[HSE06] Ca2Ti3O8 (space group C2/m), temperature: 300: c-axis lattice thermal conductivity at 300 K from the Boltzmann transport equation with HSE06 = 3.64 W/m-K
[r2SCANh] Sr2Zn3(PO4)2(TeO3)2 (space group P21/c): cell volume per atom = 13.6 Å3/atom